DFT results

Formula & Case & Theory & Remark & Energy of the transition state less that on the clean surface, both relative to the gas [eV] \\
\hline
reaction Pt(CH3)3(Cp)* → Pt(CH2)(CH3)2(Cp)* + H* on Si-terminated PtSi(011) (axes b < a < c) precovered with 15.8 Si per nm² & surface cell area 1.58 nm² & optB88-vdW//rev-vdW-DF2 & the same calculation in rev-vdW-DF2 missed its lab check on clean surfaces' barriers; the search may have missed a lower arrangement of the layer; it binds differently on the clean surface & 0.71 \\
the reaction Mo(acac)3* → Mo(acac)2* + acac* on Mo(110) precovered with 4.6 CH3 per nm² & 1.75 nm² cell, acac: acetylacetonate & r2SCAN+rVV10//rev-vdW-DF2 & the same calculation in rev-vdW-DF2 missed its lab check on clean surfaces' barriers; it binds differently on the clean surface & 4.05 \\
reaction Ru(Me-amd)2(CO)2* → Ru(CH3NC(CH3)NCH2)(Me-amd)(CO)2* + H* on Ru(0001) precovered with 15.7 Zn per nm² & 1.59 nm² cell, Me-amd: N,N'-dimethylacetamidinate & r2SCAN+rVV10//rev-vdW-DF2 & the same calculation in rev-vdW-DF2 missed its lab check on clean surfaces' barriers; the clean surface was searched harder than the layer; it binds differently on the clean surface & 5.59 \\
reaction Ni(EtCp)2* → Ni(cyclo[C(CHCH3)CHCHCHCH])(EtCp)* + H* on Al/Ni-terminated NiAl(110) precovered with 21.9 Ni per nm² & surface cell area 1.64 nm² & RPBE//rev-vdW-DF2 & the program warned about an electronic state; it binds differently on the clean surface & -1.15 \\